KYbSe2 in P63/mmc, no. 194 by GGA-PBEsol (remark: 4f levels left out) → G_VRH 25.93 GPa, Hill-averaged Young's modulus 64.33 GPa, elastic constant C11 80.14 GPa, elastic constant C12 25.78 GPa, elastic constant C13 22.24 GPa
Cd5Zn2Se2Te5 in R3m, no. 160 by Stillinger-Weber (force field) → G_VRH 22.51 GPa, Hill-averaged Young's modulus 58.57 GPa, elastic constant C11 82.13 GPa, elastic constant C12 34.84 GPa, elastic constant C13 30.95 GPa, elastic constant C33 83.84 GPa
CdHgZn2Se4 in Pm, no. 6 by r2SCAN meta-GGA → G_VRH 20.95 GPa, Hill-averaged Young's modulus 55.99 GPa, Poisson's ratio from the Hill-averaged bulk and shear moduli 0.336, speed of sound (longitudinal, polycrystalline) 3.719 km s⁻¹, transverse sound velocity vt of the polycrystalline aggregate 1.847 km s⁻¹
HgTeSe2 in C2/m, no. 12 by r2SCAN+D3(BJ) → G_VRH 17.26 GPa, Hill-averaged Young's modulus 44.06 GPa, Poisson's ratio from the Hill-averaged bulk and shear moduli 0.277
Se2Br in C2/m, no. 12 by SevenNet-l3i5+D3(BJ) (machine-learned potential) (remark: doubtful: it relaxed to a cell whose proportions differ from the given one's by over 8%) → G_VRH 7.33 GPa, Hill-averaged Young's modulus 20.28 GPa, Poisson's ratio from the Hill-averaged bulk and shear moduli 0.384
NbCrN in P4/nmm by MACE-MPA-0 (machine-learned potential) → G_VRH 113.7 GPa, Hill-averaged Young's modulus 299.1 GPa, elastic constant C11 488.4 GPa, elastic constant C12 264.8 GPa, elastic constant C13 176.3 GPa, elastic constant C33 312.5 GPa
K4BeAsP in R3m by PET-OMAD-S (machine-learned potential) → G_VRH 6.50 GPa, Hill-averaged Young's modulus 17.29 GPa, elastic constant C11 30.28 GPa, elastic constant C12 11.44 GPa, elastic constant C13 6.85 GPa, elastic constant C33 42.92 GPa
BiSb5Te9 in P3m1, no. 156 by BEEF-vdW → G_VRH 14.70 GPa, Hill-averaged Young's modulus 36.06 GPa, elastic constant C11 60.52 GPa, elastic constant C12 14.77 GPa, elastic constant C13 12.72 GPa
BeZn4S3Se2 in I-4m2, no. 119 by PET-MAD-S 1.6 (machine-learned potential) → G_VRH 37.03 GPa, Hill-averaged Young's modulus 94.82 GPa, elastic constant C11 128.6 GPa, elastic constant C12 29.19 GPa, elastic constant C13 56.73 GPa, elastic constant C33 105.0 GPa
CaBr2 in Pnma by DFT-LDA (remark: doubtful: it relaxed to a cell whose proportions differ from the given one's by over 8%) → G_VRH 8.58 GPa, Hill-averaged Young's modulus 23.08 GPa, Poisson's ratio from the Hill-averaged bulk and shear moduli 0.345, speed of sound (longitudinal, polycrystalline) 3.115 km s⁻¹, transverse sound velocity vt of the polycrystalline aggregate 1.516 km s⁻¹, elastic Debye temperature θD 163.9 K
Ba3Mg2Cu2Sb4 in P-3m1, no. 164 by vdW-DF3-opt2 → G_VRH 29.17 GPa, Hill-averaged Young's modulus 71.74 GPa, elastic constant C11 87.81 GPa, elastic constant C12 27.92 GPa, elastic constant C13 24.95 GPa
KRb3Li4Te4 in P-1 by PBEsol+D4 → G_VRH 11.93 GPa, Hill-averaged Young's modulus 30.14 GPa, highest Γ-point phonon frequency of the simulation cell 329.7 cm^-1, energy per atom referenced to the I4mm atomic arrangement -0.305 meV atom⁻¹, Poisson's ratio from the Hill-averaged bulk and shear moduli 0.264, speed of sound (longitudinal, polycrystalline) 3.112 km s⁻¹
SeO2 in Fm-3m by MACE-MPA-0+D3(BJ) (machine-learned potential) → G_VRH 33.16 GPa, Hill-averaged Young's modulus 92.60 GPa, energy per atom referenced to the P1 structure 665.1 meV atom⁻¹, Poisson's ratio from the Hill-averaged bulk and shear moduli 0.396, speed of sound (longitudinal, polycrystalline) 5.961 km s⁻¹, transverse sound velocity vt of the polycrystalline aggregate 2.469 km s⁻¹
Ca2IrAlO6 in C2/m by MACE-MPA-0 (machine-learned potential) → G_VRH 55.29 GPa, Hill-averaged Young's modulus 149.1 GPa, Poisson's ratio from the Hill-averaged bulk and shear moduli 0.348, speed of sound (longitudinal, polycrystalline) 6.353 km s⁻¹, transverse sound velocity vt of the polycrystalline aggregate 3.066 km s⁻¹, elastic Debye temperature θD 459.1 K
InGa7Te3Se5 in P3m1 by PET-OMat-S+D3(BJ) (machine-learned potential) → G_VRH 16.62 GPa, Hill-averaged Young's modulus 41.73 GPa, elastic constant C11 74.58 GPa, elastic constant C12 21.26 GPa, elastic constant C13 11.01 GPa, elastic constant C33 37.48 GPa
NbCu7 in Fm-3m, no. 225 by PET-OMat-S (machine-learned potential) → G_VRH 37.39 GPa, Hill-averaged Young's modulus 102.8 GPa, elastic constant C11 163.6 GPa, elastic constant C12 123.7 GPa, elastic constant C44 56.85 GPa, Poisson's ratio from the Hill-averaged bulk and shear moduli 0.375
Pb3Ge5Se2Te6 in Cm, no. 8 by PET-OMat-S (machine-learned potential) → G_VRH 15.32 GPa, Hill-averaged Young's modulus 38.97 GPa, Poisson's ratio from the Hill-averaged bulk and shear moduli 0.272, speed of sound (longitudinal, polycrystalline) 2.729 km s⁻¹, transverse sound velocity vt of the polycrystalline aggregate 1.528 km s⁻¹, elastic Debye temperature θD 162.6 K
Pd2Ni3In2 in C2/m by MACE-MPA-0 (machine-learned potential) → G_VRH 36.34 GPa, Hill-averaged Young's modulus 99.75 GPa, Poisson's ratio from the Hill-averaged bulk and shear moduli 0.372, speed of sound (longitudinal, polycrystalline) 4.250 km s⁻¹, transverse sound velocity vt of the polycrystalline aggregate 1.916 km s⁻¹, elastic Debye temperature θD 261.9 K
Nb3Ru2Mo4 in P-3m1, no. 164 by r2SCAN meta-GGA → G_VRH 96.38 GPa, Hill-averaged Young's modulus 255.7 GPa, elastic constant C12 171.6 GPa, elastic constant C13 193.2 GPa, elastic constant C33 369.0 GPa, elastic constant C44 106.7 GPa
Pd3Se4 in Fd-3m, no. 227 by PET-OMat-S (machine-learned potential) → G_VRH 18.94 GPa, Hill-averaged Young's modulus 52.85 GPa, elastic constant C11 104.5 GPa, elastic constant C12 73.81 GPa, elastic constant C44 21.81 GPa, Poisson's ratio from the Hill-averaged bulk and shear moduli 0.395
LiS in P63/mmc, no. 194 by MACE-MPA-0 (machine-learned potential) → G_VRH 16.83 GPa, Hill-averaged Young's modulus 43.27 GPa, elastic constant C11 58.58 GPa, elastic constant C12 29.85 GPa, elastic constant C13 7.10 GPa, elastic constant C33 98.54 GPa
Cd2InSbO6 in R3, no. 146 by SevenNet-0+D3(BJ) (machine-learned potential) → G_VRH 58.07 GPa, Hill-averaged Young's modulus 154.2 GPa, elastic constant C11 266.2 GPa, elastic constant C12 144.2 GPa, elastic constant C13 103.4 GPa, elastic constant C33 167.4 GPa
Nb2GaAl3 in R-3m, no. 166 by HSE06 hybrid DFT → G_VRH 94.01 GPa, Hill-averaged Young's modulus 233.8 GPa, elastic constant C11 271.8 GPa, elastic constant C12 90.20 GPa, elastic constant C13 85.38 GPa, elastic constant C33 303.4 GPa
LaMn2In2B in P4/mmm, no. 123 by PET-OMat-S (machine-learned potential) → G_VRH 56.52 GPa, Hill-averaged Young's modulus 134.5 GPa, elastic constant C11 158.3 GPa, elastic constant C12 34.61 GPa, elastic constant C13 39.92 GPa, elastic constant C33 112.2 GPa
Cu3P2 in P42/nmc, no. 137 by MACE-MPA-0 (machine-learned potential) → G_VRH 33.57 GPa, Hill-averaged Young's modulus 89.14 GPa, elastic constant C11 136.0 GPa, elastic constant C12 58.18 GPa, elastic constant C13 67.62 GPa, elastic constant C33 117.0 GPa
TiVSi in P4/nmm, no. 129 by MACE-MPA-0 (machine-learned potential) (remark: doubtful: the cell is unstable against strain in DFT) → G_VRH 53.05 GPa, Hill-averaged Young's modulus 141.1 GPa, elastic constant C11 168.8 GPa, elastic constant C12 161.8 GPa, elastic constant C13 70.43 GPa, elastic constant C33 306.0 GPa
cubic NO2 in Im-3 by MACE-MPA-0+D3(BJ) (machine-learned potential) → G_VRH 5.62 GPa, Hill-averaged Young's modulus 14.31 GPa, elastic constant C11 17.91 GPa, elastic constant C12 6.83 GPa, elastic constant C44 5.67 GPa, Poisson's ratio from the Hill-averaged bulk and shear moduli 0.274
Ir3Ge in Pm-3m, no. 221 by SevenNet-l3i5 (machine-learned potential) → G_VRH 85.88 GPa, Hill-averaged Young's modulus 236.6 GPa, elastic constant C11 402.6 GPa, elastic constant C12 280.7 GPa, elastic constant C44 108.1 GPa, Poisson's ratio from the Hill-averaged bulk and shear moduli 0.377
YAl3O6 in R-3, no. 148 by MACE-MPA-0 (machine-learned potential) → G_VRH 99.85 GPa, Hill-averaged Young's modulus 251.5 GPa, elastic constant C11 384.1 GPa, elastic constant C12 127.2 GPa, elastic constant C13 66.42 GPa, elastic constant C33 304.2 GPa
CsBe4As2P in C2/m, no. 12 by SevenNet-0 (machine-learned potential) → G_VRH 20.15 GPa, Hill-averaged Young's modulus 52.06 GPa, elastic constant C11 69.03 GPa, elastic constant C12 29.56 GPa, elastic constant C13 23.08 GPa, elastic constant C33 86.39 GPa
Pd7Al3 in C2/m by SevenNet-l3i5 (machine-learned potential) → G_VRH 45.04 GPa, Hill-averaged Young's modulus 123.2 GPa, Poisson's ratio from the Hill-averaged bulk and shear moduli 0.367, speed of sound (longitudinal, polycrystalline) 4.835 km s⁻¹, transverse sound velocity vt of the polycrystalline aggregate 2.213 km s⁻¹, elastic Debye temperature θD 301.6 K
Na4NpO5 in I4/m, no. 87 by GGA-PBEsol → G_VRH 34.19 GPa, Hill-averaged Young's modulus 83.60 GPa, elastic constant C11 59.28 GPa, elastic constant C12 27.75 GPa, elastic constant C13 41.13 GPa, elastic constant C33 174.5 GPa